An O atom (bonded to 1 In, 1 Ga and 1 Zn; 3.34 Å from the defect) at an O vacancy holding two H (charge 0; as two H on metals; the missing O was bonded to 3 In and 1 Zn; nearest metals Zn at 1.9 Å, In at 2.2 Å, In at 2.2 Å, In at 2.3 Å and Zn at 3.0 Å) in glassy InGaZnO4 was studied in r2SCAN meta-GGA (remark: such values missed their lab check; a learned potential made the glass), where its ¹⁷O quadrupole coupling constant (C_Q) equals 4.85 MHz and its η (EFG) equals 0.73.